Task: estimate the optB86b-vdW result for multilayer WSe2 (layers: 5, stacking: AbA BcB AbA CaC AbA) (sites lettered from the bottom, anions in capitals) (remark: not checked against measurements; sensitive to the choice of valence shells).
Answer: interlayer binding energy per unit area per interface 24.83 meV/Å^2